{"formula": "Li2TlSbO4", "sg": "I-42m", "xc": "DFT-r2SCAN", "average volume per atom [A^3/atom]": 14}